{"formula": "W2S3Te", "sg": "P3m1, No. 156", "case": "[1-100] axis strained uniaxially by +0.5%", "xc": "rev-vdW-DF2", "cell length a [angstrom]": 3.267, "lattice parameter c [angstrom]": 12.81, "crystallographic density Dx [g/cm³]": 8.322, "avg. NN distance rNN [angstrom]": 2.477, "shortest Te–neighbor distance in the first coordination shell [angstrom]": 2.716, "longest Te bond length in the first coordination shell [angstrom]": 2.719}
{"formula": "Co4CdMgO8", "sg": "F-43m, No. 216", "xc": "GGA-PBE", "cell length a [angstrom]": 8.313, "crystallographic density Dx [g/cm³]": 5.785, "avg. NN distance rNN [angstrom]": 1.951}
{"formula": "NbWSe3Te", "sg": "P3m1", "case": "-1.5% biaxial strain in the (0001) plane", "xc": "PBE+D3(BJ)", "cell length a [angstrom]": 3.335, "lattice parameter c [angstrom]": 13.08, "crystallographic density Dx [g/cm³]": 8.453, "avg. NN distance rNN [angstrom]": 2.588, "shortest W–neighbor distance in the first coordination shell [angstrom]": 2.544, "longest W bond length in the first coordination shell [angstrom]": 2.547}
{"formula": "TiNb2Mo5", "sg": "Cm", "case": "-0.8% biaxial strain in the (001) plane", "xc": "r²SCAN", "cell length a [angstrom]": 9.496, "b-axis lattice constant [angstrom]": 4.470, "lattice parameter c [angstrom]": 6.422, "crystallographic density Dx [g/cm³]": 9.224, "avg. NN distance rNN [angstrom]": 2.724, "shortest Nb–neighbor distance in the first coordination shell [angstrom]": 2.709}
{"formula": "In3CuCo", "sg": "P3m1, No. 156", "case": "ε_biax = +1% in the (11-20) plane", "xc": "GGA-PBE", "cell length a [angstrom]": 4.510, "lattice parameter c [angstrom]": 5.447, "crystallographic density Dx [g/cm³]": 8.161, "avg. NN distance rNN [angstrom]": 2.671, "shortest In–neighbor distance in the first coordination shell [angstrom]": 2.639, "longest In bond length in the first coordination shell [angstrom]": 3.402}
{"formula": "SiC", "sg": "P3m1, No. 156", "xc": "GGA-PBE", "cell length a [angstrom]": 3.099, "lattice parameter c [angstrom]": 7.871, "crystallographic density Dx [g/cm³]": 3.051, "avg. NN distance rNN [angstrom]": 1.807, "observed": "SiC (hexagonal, P63mc): density 3.21 g/cm³ (293 K)"}
{"formula": "4H-ZnS", "sg": "P63mc, No. 186", "case": "ε_biax = -0.75% in the (0001) plane", "xc": "GGA-PBEsol", "cell length a [angstrom]": 3.758, "lattice parameter c [angstrom]": 12.46, "crystallographic density Dx [g/cm³]": 4.247, "avg. NN distance rNN [angstrom]": 2.311, "shortest Zn–neighbor distance in the first coordination shell [angstrom]": 2.311, "longest Zn bond length in the first coordination shell [angstrom]": 2.321, "observed": "unstrained ZnS (4H, P63mc): a = 3.82, c = 12.48 Å; unstrained ZnS (wurtzite, P63mc): density 4 g/cm³ (293 to 298 K)"}
{"formula": "InNi2Zr2Sc4", "sg": "Immm, No. 71", "xc": "GGA-PBE", "cell length a [angstrom]": 8.819, "b-axis lattice constant [angstrom]": 8.928, "lattice parameter c [angstrom]": 9.352}
{"formula": "HfSiO4", "sg": "P2, No. 3", "xc": "r²SCAN", "cell length a [angstrom]": 5.695, "b-axis lattice constant [angstrom]": 6.155, "lattice parameter c [angstrom]": 9.468, "crystallographic density Dx [g/cm³]": 4.064, "avg. NN distance rNN [angstrom]": 1.702, "lattice angle β of the conventional cell [°]": 92.04, "observed": "HfSiO4 (hafnon (zircon type), I41/amd): density 6.97 g/cm³"}
{"formula": "Nb3Sb", "sg": "Pm-3n", "xc": "LDA", "cell length a [angstrom]": 5.203, "crystallographic density Dx [g/cm³]": 9.445, "avg. NN distance rNN [angstrom]": 2.678, "shortest Nb–neighbor distance in the first coordination shell [angstrom]": 2.601, "longest Nb bond length in the first coordination shell [angstrom]": 3.186, "observed": "a = 5.262 Å (A15), density 9.126 g/cm³ (β-W)"}
{"formula": "TiSSe", "case": "2D form", "xc": "GGA-PBEsol", "cell length a [angstrom]": 3.360, "avg. NN distance rNN [angstrom]": 2.461, "geometric thickness (center to center of the outermost atoms) [angstrom]": 3.113}
{"formula": "TaAlCa2O6", "sg": "I4/m, No. 87", "case": "at 12 GPa", "xc": "LDA", "cell length a [angstrom]": 5.193, "lattice parameter c [angstrom]": 7.571, "crystallographic density Dx [g/cm³]": 6.247, "avg. NN distance rNN [angstrom]": 1.952, "shortest O–neighbor distance in the first coordination shell [angstrom]": 1.842, "longest O bond length in the first coordination shell [angstrom]": 1.943}
{"formula": "AlSiGeTaO8", "sg": "I-4m2", "case": "+0.5% biaxial strain in the (001) plane", "xc": "r²SCAN", "cell length a [angstrom]": 6.287, "lattice parameter c [angstrom]": 6.146, "crystallographic density Dx [g/cm³]": 5.968, "avg. NN distance rNN [angstrom]": 1.730, "shortest Ge–neighbor distance in the first coordination shell [angstrom]": 1.758, "longest Ge bond length in the first coordination shell [angstrom]": 1.758}
{"formula": "WTaSe4", "sg": "P-6m2, No. 187", "case": "ε_biax = +1% in the (0001) plane", "xc": "PBE+D3(BJ)", "cell length a [angstrom]": 3.397, "lattice parameter c [angstrom]": 12.47, "crystallographic density Dx [g/cm³]": 9.073, "avg. NN distance rNN [angstrom]": 2.572, "shortest Ta–neighbor distance in the first coordination shell [angstrom]": 2.588, "longest Ta bond length in the first coordination shell [angstrom]": 2.588, "observed": "unstrained W0.50Ta0.50Se2 (alloy, CdCl2 type, R-3m): density 8.999 g/cm³ (powder, X-ray density)"}
{"formula": "WMo3S8", "sg": "Imm2, No. 44", "case": "[100] axis strained uniaxially by +1%", "xc": "PBE+D3(BJ)", "cell length a [angstrom]": 3.181, "b-axis lattice constant [angstrom]": 24.13, "lattice parameter c [angstrom]": 5.444, "crystallographic density Dx [g/cm³]": 5.786, "avg. NN distance rNN [angstrom]": 2.398, "shortest W–neighbor distance in the first coordination shell [angstrom]": 2.396}
{"formula": "face-centered cubic Pd", "xc": "GGA-PBEsol", "cell length a [angstrom]": 3.875, "crystallographic density Dx [g/cm³]": 12.15, "avg. NN distance rNN [angstrom]": 2.740, "shortest Pd–neighbor distance in the first coordination shell [angstrom]": 2.740, "longest Pd bond length in the first coordination shell [angstrom]": 2.740, "observed": "a = 3.89 Å (fcc, 298 K), density 12 g/cm³ (cubic, 293 K)"}
{"formula": "SnHfPb2O6", "sg": "P4mm, No. 99", "case": "at 10 GPa", "xc": "GGA-PBE", "cell length a [angstrom]": 4.070, "crystallographic density Dx [g/cm³]": 9.928, "avg. NN distance rNN [angstrom]": 2.131, "avg. NN distance at the Sn site (6 neighbors) [angstrom]": 2.040}
{"formula": "A7 Sb", "case": "ε_biax = +2.25% in the (11-20) plane", "xc": "GGA-PBEsol", "cell length a [angstrom]": 4.372, "lattice parameter c [angstrom]": 11.28, "crystallographic density Dx [g/cm³]": 6.620, "avg. NN distance rNN [angstrom]": 2.918, "shortest Sb–neighbor distance in the first coordination shell [angstrom]": 2.918, "longest Sb bond length in the first coordination shell [angstrom]": 3.406, "observed": "unstrained Sb (trigonal, R-3m): a = 4.307, c = 11.273 Å, density 6.62 g/cm³ (293 K)"}
{"formula": "MoW2NbS8", "sg": "P3m1, No. 156", "xc": "r2SCAN+D3(BJ)", "cell length a [angstrom]": 3.208, "lattice parameter c [angstrom]": 24.57, "crystallographic density Dx [g/cm³]": 6.167, "avg. NN distance rNN [angstrom]": 2.419, "shortest W–neighbor distance in the first coordination shell [angstrom]": 2.413, "longest W bond length in the first coordination shell [angstrom]": 2.413}
{"formula": "Ni9Fe2Mn", "sg": "P4/mmm, No. 123", "xc": "GGA-PBEsol", "cell length a [angstrom]": 3.496, "lattice parameter c [angstrom]": 10.49, "crystallographic density Dx [g/cm³]": 9.004, "avg. NN distance rNN [angstrom]": 2.457, "shortest Mn–neighbor distance in the first coordination shell [angstrom]": 2.472, "longest Mn bond length in the first coordination shell [angstrom]": 2.495}
{"formula": "MoCrN2", "sg": "Pmm2, No. 25", "case": "ε_biax = +2% in the (001) plane", "xc": "GGA-PBE", "cell length a [angstrom]": 2.785, "b-axis lattice constant [angstrom]": 2.850, "lattice parameter c [angstrom]": 4.758, "crystallographic density Dx [g/cm³]": 7.737, "avg. NN distance rNN [angstrom]": 2.111, "shortest Cr–neighbor distance in the first coordination shell [angstrom]": 2.095}
{"formula": "HfO2", "sg": "P42/nmc", "case": "-1% biaxial strain in the (110) plane", "xc": "GGA-PBE", "cell length a [angstrom]": 3.578, "lattice parameter c [angstrom]": 5.176, "crystallographic density Dx [g/cm³]": 10.55, "avg. NN distance rNN [angstrom]": 2.064, "shortest Hf–neighbor distance in the first coordination shell [angstrom]": 2.064, "longest Hf bond length in the first coordination shell [angstrom]": 2.064, "observed": "unstrained HfO2 (phase not stated): density 10.01 g/cm³"}
{"formula": "B2 NiAl", "sg": "Pm-3m", "xc": "GGA-PBEsol", "cell length a [angstrom]": 2.867, "crystallographic density Dx [g/cm³]": 6.037, "avg. NN distance rNN [angstrom]": 2.483, "observed": "a = 2.88 Å (B2, kappa-iii precipitate in cast nickel-aluminium bronze), density 5.9 g/cm³ (B2)"}
{"formula": "Ca2Br3Cl", "sg": "Pm", "case": "+1.2% uniaxial strain along [001]", "xc": "r²SCAN", "cell length a [angstrom]": 6.463, "b-axis lattice constant [angstrom]": 4.286, "lattice parameter c [angstrom]": 6.908, "crystallographic density Dx [g/cm³]": 3.085, "avg. NN distance rNN [angstrom]": 2.830, "shortest Cl–neighbor distance in the first coordination shell [angstrom]": 2.764}